Computed values

Na4Ga3Ge3O12Br (P-43n) / DFT-r2SCAN / volume: 17 Å³/atom